Calculated properties

| Crystal | Space group | Functional | Remark | Formation energy referenced to the I4/mcm phases of RhSn2 and RhIn2 [meV per atom] |
|---|---|---|---|---|
| orthorhombic SnInRh | Ima2, orthorhombic | DFT-r2SCAN | doubtful | 4.853 |